Simulation summary

hexagonal LaIrSb in P6<sub>3</sub>/mmc (using the LaNiSb cell parameters) was studied in DFT-r2SCAN, where its N(E) within ~0.2 eV of E<sub>F</sub> equals 0.928 states/eV per atom, its Drude plasma energy ħω_p averaged over directions equals 4.360 eV, its free-carrier plasma energy in the ab plane equals 4.722 eV, its c-axis Drude plasma frequency equals 3.526 eV, its direction-averaged ρλ equals 11.66 10⁻¹⁶ Ω m² and its basal-plane ρλ equals 10.78 10⁻¹⁶ Ω m².

Within DFT-HSE06, hexagonal Ti<sub>4</sub>GaPb in P-6m2 (remark: doubtful: the k-mesh, or the interpolation on it, may be too coarse) is found to have a N(E) within ~0.2 eV of E<sub>F</sub> of 0.596 states/eV per atom.

Within DFT (LDA), Mg3CuGa3Ge2 in P-62m is found to have a N(E) within ~0.2 eV of E<sub>F</sub> of 0.286 states/eV per atom.

Within r2SCAN+SOC, monoclinic HfTa<sub>2</sub>VC<sub>2</sub> in Pm is found to have a N(E) within ~0.2 eV of E<sub>F</sub> of 0.577 states/eV per atom.

Within rVV10, V2Co in I4/mcm is found to have a N(E) within ~0.2 eV of E<sub>F</sub> of 1.171 states/eV per atom.

Within DFT-HSE06, C15 ZrCo<sub>2</sub> (uniaxial strain ∥ [001]: +1.6%) is found to have a N(E) within ~0.2 eV of E<sub>F</sub> of 0.865 states/eV per atom.

Within MS-B86bl, La2Pt2Hg in Immm (on the lattice of La2Pt2Zn) is found to have a N(E) within ~0.2 eV of E<sub>F</sub> of 0.653 states/eV per atom.

Within GAM, tetragonal LaPdMnGe<sub>2</sub> in I-4m2 (+2% biaxial strain parallel to (110), zero out-of-plane strain) is found to have a N(E) within ~0.2 eV of E<sub>F</sub> of 0.474 states/eV per atom, a spin polarization near E<sub>F</sub> of -16.98 %, a largest on-site spin moment of 3.990 μB, a strain energy of 6.841 meV/atom and an average in-plane stress (tensile positive) of 3.310 GPa.

Within DFT-HSE06, hexagonal Nb<sub>4</sub>Al<sub>3</sub> in P6/mmm is found to have a N(E) within ~0.2 eV of E<sub>F</sub> of 0.620 states/eV per atom.

Within DFT (LDA), tetragonal LaPtGe<sub>3</sub> in I4mm is found to have a N(E) within ~0.2 eV of E<sub>F</sub> of 0.286 states/eV per atom.

TaRu5Al4 in P4/mmm was studied in vdW-DF3-opt2, where its N(E) within ~0.2 eV of E<sub>F</sub> equals 0.597 states/eV per atom.

trigonal Ni<sub>2</sub>Cu<sub>3</sub> in P-3m1 was studied in DFT (LDA), where its N(E) within ~0.2 eV of E<sub>F</sub> equals 1.210 states/eV per atom.